First-principles data

We ran HSEsol on the (110) surface of FeAlO4 (I41md) (8.7 Å film) (remark: not the ground state) and found that its largest spin moment on one atom is 2.643 μB.